Calculated properties

LaPdSb₂ in P4/nmm | r2SCAN | density: 7.79 g/cm³ | energy above competing phases: 14 meV/atom | cohesive energy: 4.26 eV/atom | states at Fermi level: 0.72 per eV per atom
KMn₄O₈ in C2/m | r²SCAN+U+rVV10 | volume: 14 Å³ per atom